Computed values

Lu2MoO6 in I-42m
functional: WC
CBM effective mass: 2.33 m_0

monoclinic Ag2GeHgS3Te in Cm, monoclinic
functional: HISS
CBM effective mass: 0.15 m_0